When the (100) surface of Al6P3As2Sb in C2 (18.0 Å film) is calculated with LAK, the CBM depth below vacuum is 4.2 eV.

When vacancy-ordered double perovskite Cs2SnCl6 (110) in Fm-3m (thickness t = 7.3 Å) is calculated with DFT (r2SCAN), the CBM depth below vacuum is 4.0 eV.

We ran LAK on a sheet of WMoTe2S2 and found that its CBM depth below vacuum is 3.6 eV.

We ran DFT (PBEsol) on the (110) surface of CsLi2Cl3 in Cmcm (21.9 Å film) and found that its CBM depth below vacuum is 1.6 eV.

We ran PBE+D3(BJ) on a sheet of CdGeCl6 in R3 (2 layers) (remark: doubtful) and found that its CBM depth below vacuum is 5.2 eV.

When a sheet of WTeSe in C2/m (2 layers) is calculated with DFT (LDA), the CBM depth below vacuum is 3.9 eV.

When an atomically thin sheet of Ge2SbInS5 in P3m1 (2L) is calculated with DFT (LDA) (remark: doubtful), the CBM depth below vacuum is 4.9 eV.

We ran PBE+D3(BJ) on the (11-20) surface of NaBiS2 in R-3m (6.0 Å film) and found that its CBM depth below vacuum is 4.0 eV.